Simulation summary

Ca2MnO3 (space group P-3m1) / PET-OMat-S (machine-learned potential) / VRH shear modulus G: 62.73 GPa / polycrystalline Young's modulus (Hill): 158.8 GPa / elastic stiffness coefficient c11: 201.4 GPa / elastic stiffness coefficient c12: 77.32 GPa / elastic stiffness coefficient c13: 62.65 GPa / elastic stiffness coefficient c33: 208.5 GPa